Simulation summary

transition-state theory on r²SCAN-D4//PBE0-D3(BJ) gives the gas-phase reaction AsH2(nPr) → AsH + C3H8 (remark: not checked against measurements; the products need a change of spin) a log10 of the high-pressure-limit unimolecular rate constant k∞ in s⁻¹ at 200 °C of -8.7, a log10 of the high-pressure-limit unimolecular rate constant k∞ in s⁻¹ at 300 °C of -4.8 and a log10 of the high-pressure-limit unimolecular rate constant k∞ in s⁻¹ at 400 °C of -2.1.
B2GP-PLYP-D3(BJ)//ωB97X-D3(BJ) gives the gas-phase dissociative electron attachment e⁻ + Ga(iPr) → Ga⁻ + iPr (remark: not checked against measurements; an atom's spin-orbit lowering may be too small) a 0 K thermochemical threshold energy of 2.08 eV.